Simulation summary

Q: What does HSE06 hybrid DFT give for Si_C near the interface of 4H-SiC(11-20) capped with nitrided SiO2 (in 4H-SiC, 2.1 Å from interface 2, site coordinated by 4 Si) (remark: one site in one model)?
A: The net magnetic moment (spin only) in charge state 0 is 0.00 μB, the minimum bond length at the Si atom (Si–Si bond), charge state 0 is 2.144 Å and the IAO partial charge on Si (charge state 0) is -0.35 e.

Task: estimate the HSE06 hybrid DFT result for near-interface oxygen vacancy in a-La2O3/a-SiO2 (d = 3.1 Å from interface 1 into a-La2O3, local coordination 4 × La) (remark: one site in one model; a charge may be bound only by the small cell).
Answer: net magnetic moment (spin only) in charge state -1 1 μB, shortest La–La internuclear distance across the vacancy with defect charge q = -1 3.81 Å and largest atomic Hirshfeld spin population, on La, charge state -1 0.28 μB

Task: estimate the HSE06 hybrid DFT result for the adsorbed Al atom on suspended monolayer GeSe with the puckered, black-phosphorus-like structure (remark: the same atoms are lower as another defect; such sites, shapes and spins missed their lab check).
Answer: net spin magnetic moment (q = +1) 0.0 μB, minimum Al–Ge distance for defect charge +1 2.69 Å, Al atom height h relative to the outer atomic plane of the sheet at charge +1 1.64 Å, net Bader charge of Al in the +1 charge state 0.84 e, net spin magnetic moment (q = 0) 1 μB and minimum Al–Se distance for defect charge 0 2.46 Å

Task: estimate the HSE06 hybrid DFT result for Zn_Si near the a-SiO2/a-InGaZnO4 interface (d = 5.3 Å from interface 1 into a-SiO2, local coordination 4 × O) (remark: one site in one model).
Answer: net magnetic moment (spin only) in charge state -1 1 μB, d(Zn–O), shortest bond of the Zn atom, q = -1 1.830 Å, IAO partial charge on Zn (charge state -1) 1.59 e and largest atomic Hirshfeld spin population, on O, charge state -1 0.43 μB